According to DFT-PBEsol, B1 Br2 O3 Rb1 Zn2 in No. 155 has a static dielectric constant of 5.0.